## substrate-free Hf0.5Zr0.5O2 film with a thickness of 6 cation layers, cut parallel to the (001) plane of the polar Pca21 crystal, P ∥ c, alternating Hf/Zr planes, 1×2 cell, 1 adsorbed F⁻ (+ face) and 1 O → F (− face) per 53 Å²
one-shot HSE06 on r2SCAN+rVV10 orbitals and geometries results
remark: not checked against measurements; the k-mesh can miss a band edge
electron affinity (from the bulk band edge, polarization's negative face): 2.76 eV